crystal	case	functional	remark	result
SiH4 adsorbed on bare Mo(110)	coverage 0.89 per nm², reacted: split into SiH (on Mo) and 3 × H (on Mo), 3 Si-H bonds opened	vdW-DF2	the same calculation in r2SCAN+rVV10 missed its lab check; other products may be lower	reactive adsorption energy relative to the gas-phase molecule (negative = exothermic) -2.02 eV
organosilicate glass (SiCOH) with two methyl groups to three Si (modelled as Si27C18O45H54)	one NO molecule, at one cell's lowest site, centred 2.6 Å from the nearest atom of the undisturbed glass, closest contact O to H 2.54 Å	rev-vdW-DF2 on r²SCAN+rVV10 geometries	not checked against measurements; the glass is a bond-switching model; the search can miss sites where the gas takes an electron or reacts	incorporation energy relative to the isolated gas species (negative if bound) -0.21 eV
solid Ru2(C5H4Me)2(CO)4	molecular crystal, space group P21/c, 2 formula units per primitive cell	rev-vdW-DF2	-	mean r(Ru–C) 2.171 Å; mean bridged Ru-Ru distance 2.740 Å; minimum intermolecular C–H distance 2.58 Å; minimum intermolecular O–H distance 2.36 Å; closest intermolecular C···C contact 3.47 Å
an adatom of In on free-standing monolayer phosphorene	-	r²SCAN+rVV10	depends on the cell's size; a carrier spreads over the cell; such values missed their lab check	transition level ε(0/+) measured from the VBM 0.59 eV; transition level ε(0/+) measured down from the CBM 0.44 eV; position of the +1/0 defect transition level relative to E_vac -4.61 eV
the reaction CH2NH2* → CH2* + NH2* on Si-terminated HfSi(210) (axes b < c < a)	-	r²SCAN+rVV10//rev-vdW-DF2	the same calculation in rev-vdW-DF2 missed its lab check	activation energy (E_a) relative to the adsorbed reactant state 1.07 eV
free-standing monolayer 1H-MoS2 with a 21.8°, S-S-bonded 5-7 tilt boundary and one adsorbed Au atom	at the site with the largest binding energy	r²SCAN+rVV10	-	distance of the atom from the monolayer mid-plane 1.08 Å; net atomic charge of Au from Bader analysis 0.00 e; shortest Au-S distance 2.29 Å; shortest Au-Mo distance 2.71 Å
methylated a-SiO2 slab modeling SiOCH, bearing 2.8 Si-CH3 groups and 1.4 OH groups per nm²	reaction O-H* + HfCl4 → O-HfCl3* + HCl at a full inhibitor layer of bis(dimethylamino)dimethylsilane (bound by SiMe2(NMe2)2 + H* → SiC4H12N* + C2H7N; 0.7 per nm²), simulation cell cross-section 1.45 nm²	ωB97M-V//r²SCAN+rVV10	not checked against measurements; one patch of a glass that a learned potential made; the slab may have a lower form	E_TS relative to the separated reactants 0.21 eV; energy barrier with respect to the adsorbed state 0.75 eV; inhibitor-induced shift in transition-state energy (inhibited minus uninhibited surface, each at its best site) 0.43 eV; reaction energy before product desorption, relative to the separated reactants -0.17 eV; energy of the separated products relative to the separated reactants 0.18 eV
the gas-phase reaction Mo(acac)3 + NH3 → Mo(NH2)(acac)2 + Hacac	acac: acetylacetonato	ωB97M(2)//PBE0-D3(BJ)	not checked against measurements; the saddle lies below the separated products; the barrier from the reactants' complex may be much higher	enthalpy of activation at 298 K (one step, relative to separated reactants) 136.6 kJ/mol
gas-phase dissociative ionization e⁻ + AlCl(OtBu) → AlCl⁺ + OtBu + 2 e⁻	-	B2GP-PLYP-D3(BJ)//ωB97X-D3(BJ)	not checked against measurements	thermochemical threshold E_th(0 K) 12.15 eV
indium gallium oxide (amorphous, 1 In per 5 Ga)	O atom (neighbours Ga at 1.85 Å (which has 4 O), Ga at 1.88 Å (4 O), In at 2.12 Å (6 O); 2.48 Å from the defect) at an O vacancy (charge +1; the missing O was bonded to 1 In and 2 Ga; nearest metals In at 2.0 Å, Ga at 2.0 Å, Ga at 3.1 Å, Ga at 3.1 Å and Ga at 3.5 Å)	HSE06 on r²SCAN geometries	not checked against measurements; a learned potential made the glass; this form is never the stable one in HSE06	isotropic hyperfine interaction constant of the ¹⁷O nucleus -43.9 MHz; ¹⁷O hyperfine tensor eigenvalue closest to zero -35.5 MHz; principal ¹⁷O HFCC (middle in magnitude) -35.6 MHz; ¹⁷O hyperfine coupling A_zz (largest-magnitude principal value) -60.6 MHz
antipolar orthorhombic Pbca ZrO2 with cation fractions of 6.25% gallium and 6.25% niobium	unstressed, disorder represented by a single Zr28Ga2Nb2O64 quasirandom cell	r²SCAN+rVV10	-	Ga effective coordination number 5.9; average bond distance of Ga to its bonded neighbors 2.054 Å; Zr effective coordination number 6.8; average bond distance of Zr to its bonded neighbors 2.146 Å; Nb effective coordination number 6.6; average bond distance of Nb to its bonded neighbors 2.046 Å
a-Si3N4 with 4.3 NH2/nm² and 4.3 NH/nm²	reaction C7H5O2* + H* → PhCOOH at a full inhibitor layer of benzoic acid (bound by PhCOOH + NH2* → C7H5O2* + NH3; 4.3 per nm²), simulation cell cross-section 1.16 nm²	transition-state theory on optB88-vdW//r²SCAN+rVV10	r2SCAN+rVV10 missed its lab check on layers' densities and losses; its edge-sharing tetrahedra may be unusually reactive; one patch of a glass that a learned potential made; the saddle may be that of another motion; the slab has a lower form	Arrhenius E_a,fwd at 250 °C 2.33 eV; log10 of the forward reaction rate constant in s⁻¹, T = 250 °C -8.6
a-InGaZnO4 (cooling rate 270 K/ps)	O atom (bonded to 1 In, 1 Ga and 2 Zn at 1.84 to 2.46 Å), no defects, quench #2	LAK on r²SCAN geometries	such values missed their lab check; a learned potential made the glass	oxygen-17 quadrupolar coupling C_Q 2.72 MHz
reaction Si(CH3)(OC(CF3)(CHC(CF3)(O)))* → hfac* + SiCH3* on Ru(0001)	hfac: hexafluoroacetylacetonate	rev-vdW-DF2	-	stretched Si-O bond length in the TS geometry (bond breaking) 2.67 Å; rigid-slab imaginary frequency at the first-order saddle point, given as a positive number 51 cm^-1; net charge on the adsorbate at the saddle point (Bader partitioning) -0.76 e; ZPVE correction to the forward barrier height -0.02 eV
H/Si(100)-(2×1) with H-Si-Si-H dimers	etch step (*Si)2(*SiH)SiH + NF2(g) → (*Si)2(*SiH)Si• + NHF2(g) (NF2• taking H), supercell cross-section 1.18 nm²	r²SCAN+rVV10	-	Δμ_z per cell (TS − initial surface, z pointing out of the surface) -0.13 e Å; transition-state Hirshfeld charge of the reacting silicon atom 0.04 e; transition-state Hirshfeld charge of the reacting hydrogen atom -0.03 e; transition-state Hirshfeld charge of the reacting nitrogen atom 0.10 e; Δμ per cell along the outward normal (final minus initial surface, any gaseous product removed) -0.01 e Å
bare TiN(100)	MoCl5 adsorbed on a full inhibitor layer of ethanol (bound by EtOH → C2H5O* + ½ H2; 6.7 per nm²), less one molecule per cell,, 1.78 nm² cell, gas at 10 Pa	transition-state theory on rev-vdW-DF2//r²SCAN+rVV10	not checked against measurements; with estimated vibrations	log10 of the equilibrium fractional coverage by the intact molecule at 400 °C, ignoring reactions -0.8